First-principles data

PBEsol run on Ni2RhTi (P4/mmm) finished: volume per atom = 12.1 A^3/atom
rev-vdW-DF2 run on AlSiS (R-3m) finished: volume per atom = 21.6 A^3/atom
MACE-MPA-0 (machine-learned potential) run on AgCuSSiTe3Zn (P1), +0.8% biaxial strain in the (001) plane finished: volume per atom = 26.8 A^3/atom
PET-OMat-S (machine-learned potential) run on Cd5Se6Zn (C2) finished: volume per atom = 25.6 A^3/atom
HSE06 run on Fe3GaSi2 (P6/mmm) finished: volume per atom = 14.1 A^3/atom
r2SCAN run on As3GaIn4Sb2 (R3m), +1% biaxial strain in the (11-20) plane finished: volume per atom = 30.4 A^3/atom
rVV10 run on Hf3SSe5 (P3m1) finished: volume per atom = 25.2 A^3/atom
PBEsol run on GeRu4Si (P4/mmm) finished: volume per atom = 14.9 A^3/atom